First-principles data

hydrogen interstitial in low-density a-InGaZnO₄ with a density of 5.53 g cm⁻³; HSE06 (relaxed in HSE06) (remark: a learned potential made the glass; not checked against measurements; the RPA puts such levels lower in energy; some of its traps are shallow in r2SCAN, and may ionise in a larger cell); transition energy E(+1/-1), standard deviation over sites: 0.19 eV; standard deviation of the (+1/-1) charge transition level over sites, after any downhill hop in each charge state: 0.21 eV
one Fe atom on free-standing graphene with a four-atom hole (one C and its three neighbours) whose 6 rim atoms each carry one H, where it lands; r2SCAN+rVV10 (remark: the spin state depends on the k-mesh); Hirshfeld moment on Fe: 2.81 μB; spin moment of the whole cell (N↑ − N↓): 2 μB